Formula; Symmetry; Functional; V/N [Å3/atom]
Ca3Ga2N4; C2/c; DFT (PBE); 14.0